DFT results

TlHClBr (space group No. 8), (010) surface plane, 7.5-Å-thick slab
functional: HISS
computed energy gap: 4.48 eV

nickel disulphide, slab model of the (100) surface, ca. 9 Å thick, outermost sulfur exchanged for selenium
functional: HISS
computed energy gap: 0.00 eV